Computed values

compound & symmetry & system & theory & remark & Ca–O nearest-neighbour bond length for charge +1 [Å] & Ca off-site displacement, q = +1 [Å] \\
\hline
zinc orthostannate & P4$_1$22 & Ca at the Zn position, on the 4c site with 4 O neighbours at a mean 1.99 Å & r²SCAN & this charge state isn't settled & 2.15 & 0.04 \\